TiVN2 (P4/mmm), (110) surface, 4.1 Å film
functional: LDA
work function: 3.6 eV

MoW2Si6 (#139), (110) surface, thickness t = 4.5 Å
functional: optB88-vdW
work function: 4.6 eV

Co (#225), (111) surface, thickness t = 15.9 Å
functional: GGA-PBEsol
remark: doubtful
work function: 4.3 eV
lab value: Co (fcc, Fm-3m): work function = 5 eV

PbZnMnTi (#25), (110) surface, thickness t = 7.1 Å
functional: GGA-PBEsol
remark: doubtful
work function: 4.2 eV

Pb2MoZrHf2 (#71), (001) surface, thickness t = 7.6 Å
functional: r2SCAN+SOC
work function: 4.1 eV

TiHf2CN2 (#164), (10-10) surface, thickness t = 11.0 Å
functional: GGA-PBE
work function: 3.6 eV

Ni3Mo (#59), (100) surface, thickness t = 4.2 Å
functional: r²SCAN
work function: 5.1 eV

MoGe2, (001) surface slab, approximately 12 Å thick
functional: LDA
work function: 4.7 eV

ScB12 (Fm-3m), (001) surface, 11.1 Å film
functional: r2SCAN+rVV10
work function: 5.6 eV

Ni2YGe2 (#139), (100) surface, thickness t = 6.1 Å
functional: GGA-PBE
work function: 4.2 eV

Sc3Pb (I4/mmm), (100) surface, 6.5 Å film
functional: GGA-PBEsol
work function: 3.5 eV

Sr2SnBiP2 (P4mm), (110) surface, 9.4 Å film
functional: GGA-PBE
work function: 3.6 eV